Computed values

formula & symmetry & case & method & remark & result \\
\hline
C$_{4}$H$_{3}$BrN$_{2}$ & P2$_{1}$/c & at 3 GPa & rVV10 & - & CBM effective mass 3.56 mₑ \\
Ag$_{2}$SiSeTe$_{2}$ & Cmc2$_{1}$ & biaxial ε$_{∥}$ = +1.6%, (100) plane & PBEsol & - & average volume per atom 27.8 Å^3/atom \\
LiCa2AgCl6 & R3 & at 0.5 GPa & HSE06 & - & relative change in volume ΔV/V$_{0}$ -1.629 % \\
PtAu$_{7}$ & I4/mmm & - & LDA & doubtful: it includes the strain energy of another functional's geometry & E$_{form}$ 0.03 eV/atom \\
ZrTaFe7 & Cm & - & PBEsol & - & average volume per atom 12.6 Å^3/atom \\
Hg$_{3}$SeTe$_{2}$ & I$\bar{4}$m2 & - & LDA & - & softest optical mode frequency at q = 0 (negative if unstable) 29.26 cm-1 \\
V$_{2}$SnS$_{5}$Te & P3m1 & - & rev-vdW-DF2 & - & average volume per atom 19.9 Å^3/atom \\
Ru$_{3}$MnNb$_{2}$ & P4/mmm & - & PET-OMat-S (machine-learned potential) & not the ground state & softest optical mode frequency at q = 0 (negative if unstable) 96.56 cm-1 \\